First-principles data

Within HSE06, orthorhombic K₄Au₄Se₇S (No. 44) is found to have an E_mix (ref. KAuSe₂ and KAuS₂, both P4/mbm) of 2.220 meV atom⁻¹.